Calculated properties

formula	space group	method	principal component of the electric field gradient at the calcium site [×10²¹ V/m²]	asymmetry parameter of the electric field gradient at Ca	size of the Ca NMR quadrupolar coupling CQ [MHz]	highest Ca NQR frequency [MHz]	principal component of the electric field gradient at the cadmium site [×10²¹ V/m²]	asymmetry parameter of the electric field gradient at Cd
rhombohedral CdCa3Cl8	R-3m	r²SCAN+rVV10	1.52	0.08	1.50	0.322	2.79	0.00